First-principles data

## monoclinic potassium tin selenide (K2Sn2Se5) (space group C2/c)
PBE results
mean electron mass: 0.45 electron masses